Computed values

RuCo (space group R3̄m, no. 166) by DFT-PBEsol → density of states within about 0.4 eV of the Fermi level 1.374 states/eV per atom, spin polarisation near the Fermi level -10.83 %, largest spin moment on one atom 1.504 μB
orthorhombic SrCuO₂ by r2SCAN+rVV10 → density of states within about 0.4 eV of the Fermi level 0.173 states/eV per atom
Y₆As₂PS₃ (space group P1̄, no. 2) by DFT (LDA) → density of states within about 0.4 eV of the Fermi level 0.311 states/eV per atom
V3CuAg (space group Fmm2) by vdW-DF-cx → density of states within about 0.4 eV of the Fermi level 0.831 states/eV per atom
Ba₂Ag (space group P31m, no. 157), neutral barium vacancy (4-fold site), supercell of 27 atoms by hybrid DFT (HSE06) → density of states within about 0.4 eV of the Fermi level 0.913 states/eV per atom
ZrNi₈Zn₃ (space group P3m1, no. 156), neutral nickel vacancy (site 1 of 4), supercell of 36 atoms by HSE12s → density of states within about 0.4 eV of the Fermi level 0.520 states/eV per atom
Au₂Ag₅Zn₄ (space group C2/m, no. 12) by TASK → density of states within about 0.4 eV of the Fermi level 0.208 states/eV per atom
Zr₃Ni₂Si₄ (space group C2/m, no. 12) by AM05 → density of states within about 0.4 eV of the Fermi level 0.410 states/eV per atom